Simulation summary

Compound; Symmetry; Case; Method; Average volume per atom [Å^3/atom]
Cs2KRbAu4Se4; Imm2; -; optB88-vdW; 33.1
Lu3S2; R-3m; -; PBEsol; 21.2
ordered Sc0.25Ga0.5Al0.25N; P3m1, #156; -3% equibiaxial strain in (0001); r2SCAN; 11.4
Ga2N; R-3m; -; PBEsol; 12.4
Ge2 Rh1; I4/mcm, #140; -; r2SCAN; 15.7
F1 O4 Rb3; I4/mmm, #139; -; SevenNet-l3i5 (machine-learned potential); 21.8
Sc2RuCu2; I4/mmm; -; PBEsol; 15.2
Au1 C1 N1; P6mm, #183; -; optB88-vdW; 16.9